Simulation summary

Task: estimate the r2SCAN+U result for rubidium potassium plutonium oxide (Rb2KPuO5) (Immm, no. 71).
Answer: calculated minimum direct band gap 2.05 eV and calculated band gap with SOC 1.45 eV

Task: estimate the HSE06 hybrid DFT result for C28H20N6 (P-1, no. 2).
Answer: calculated minimum direct band gap 2.64 eV and calculated band gap with SOC 2.51 eV

Q: What does HSE06 hybrid DFT give for C15H12N2O6 (P-1, no. 2)?
A: The calculated minimum direct band gap is 3.87 eV and the calculated band gap with SOC is 3.87 eV.

Task: estimate the HSE06 hybrid DFT result for AgAsSe (Pnma, no. 62).
Answer: calculated minimum direct band gap 0.10 eV and calculated band gap with SOC 0.00 eV